| formula | symmetry | method | result |
|---|---|---|---|
| orthorhombic MnPtSi | Pnma, orthorhombic | r2SCAN | absolute local spin moment on Mn including SOC 3.69 μB; total m_s (with SOC) 3.53 μB per formula unit |
| triclinic Ni2CrSe4 | P-1, triclinic | r2SCAN | ρ × λ (worst axis) 70.3 ×10⁻¹⁶ Ω m² |
| tetragonal platinum | I4/mmm, tetragonal | r2SCAN | ε_2^inter(0.5 eV) 173; ε_2^inter(0.75 eV) 95; ε_2^inter(1 eV) 66; ε_2^inter(1.25 eV) 44; ε_2^inter(1.5 eV) 33; ε_2^inter(2 eV) 24 |
| tetragonal Tl2CuCoF6 | I4/mmm, tetragonal | r²SCAN+U | VBM offset between the two spin channels 0.51 eV; conduction band edge splitting ΔE_c between spin channels 2.77 eV |